- InAlAs₂(001)–NbPt₂ interface: DFT-r2SCAN interface energy 0.86 J/m²